When cubic Co2MnGa (111) deposited on trigonal SnSe2 (0001) is calculated with r2SCAN+rVV10 with HSE06 band edges (remark: this method failed a lab check: a barrier's change between two metals on one substrate), the Ec − EF at the interface is 0.22 eV and the EF − Ev at the interface is 1.05 eV. When NiGa on β-Ga2O3(100) is calculated with r2SCAN with HSE06 band edges (remark: this method failed its lab check), the Ec − EF at the interface is 1.11 eV and the EF − Ev at the interface is 3.08 eV.